First-principles data

[HSE06 on r²SCAN geometries] amorphous Ga-Zn oxide (Ga:Zn = 5:1), O atom (neighbours Ga at 1.89 Å (which has 4 O), Ga at 1.90 Å (4 O), Ga at 2.02 Å (5 O), Ga at 2.05 Å (5 O); 3.69 Å from the defect) at an O vacancy (charge +2; the missing O was bonded to 3 Ga; nearest metals Ga at 1.8 Å, Ga at 1.9 Å, Ga at 2.6 Å, Ga at 3.2 Å and Ga at 3.3 Å) (remark: such values missed their lab check; a learned potential made the glass; includes a lasting rearrangement of the glass): quadrupole coupling C_Q of ¹⁷O = -3.17 MHz, field-gradient asymmetry η = 0.58
[r2SCAN] amorphous InGaO_x (In/Ga = 2/1), O atom (bonded to 3 In at 2.04 to 2.14 Å), defect-free quenched configuration #6 (remark: such values missed their lab check; a learned potential made the glass): quadrupole coupling C_Q of ¹⁷O = 5.94 MHz, field-gradient asymmetry η = 0.55
[r2SCAN] amorphous 1:4:1 indium-gallium-zinc oxide, O atom (bonded to 1 In, 1 Ga and 1 Zn; 3.76 Å from the defect) at interstitial H (charge +1; as a hydroxyl; nearest metals Ga at 2.3 Å, In at 2.8 Å, Ga at 3.0 Å, Zn at 3.1 Å and Ga at 3.2 Å) (remark: such values missed their lab check; a learned potential made the glass; includes a lasting rearrangement of the glass): quadrupole coupling C_Q of ¹⁷O = 5.26 MHz, field-gradient asymmetry η = 0.62
[r2SCAN] amorphous 3:2:1 indium-gallium-zinc oxide, O atom (bonded to 2 In and 2 Ga; to 2 In and 1 Ga without the defect; 3.25 Å from the defect) at an O vacancy holding one H (charge -1; as H on metal; the missing O was bonded to 2 In and 1 Ga; nearest metals Ga at 1.7 Å, In at 1.8 Å, In at 2.2 Å, Ga at 3.1 Å and Ga at 3.4 Å) (remark: such values missed their lab check; a learned potential made the glass; it may ionize in a larger cell; metals trap two of the electrons, and in HSE06 such forms are almost never as stable as charge +1): quadrupole coupling C_Q of ¹⁷O = -2.39 MHz, field-gradient asymmetry η = 0.41